First-principles data

compound & symmetry & method & remark & result \\
\hline
RuMo$_4$ & I4/m & r2SCAN & - & theoretical density 10.54 g cm⁻³; avg. NN distance r$_{NN}$ 2.665 Å; unit-cell parameter a 6.988 Å; c-axis length 3.127 Å; mean Ru-site bond distance (CN = 14) 2.892 Å \\
TiPt2S2Se4 & P3m1 & r2SCAN+rVV10 & doubtful: the gap is so narrow that the bands may be crossed or inverted & calculated lowest direct band-gap energy E$_{dir}$ 0.167 eV \\
NiTa & Cmcm & HSE06 & - & calculated electronic band gap 0.00 eV \\
AlInZnSe$_4$ & I$\bar{4}$ & PET-OMAD-S (machine-learned potential) & - & volume per atom 25.2 Å^3/atom \\
YHf2Al6 & P6/mmm & HSE06 & - & C33 163.2 GPa; C44 92.17 GPa; VRH Poisson's ratio 0.206; longitudinal wave velocity of the polycrystalline aggregate 5.829 km s⁻¹; isotropic aggregate V$_S$ 3.546 km s⁻¹; θ$_D$ from elastic constants 441.2 K \\
Sc$_8$Si$_3$C$_3$ & C2 & PET-OMat-S (machine-learned potential) & doubtful: the cell and its end members may not have kept one structure & mixing enthalpy with respect to I$\bar{4}$3d Sc$_4$C$_3$ and I$\bar{4}$3d Sc$_4$Si$_3$ 109.8 meV per atom \\
CsLi2TeBr & I4mm & PBEsol & - & K$_0$ 14 GPa \\
CdMn$_2$Y & R3m & PBEsol+DMFT & - & largest long-lived d-shell local moment in the paramagnetic state 1.317 Bohr magnetons; instantaneous d-shell moment (maximum over sites) 2.437 Bohr magnetons; m*/m$_{band}$ 2.010 \\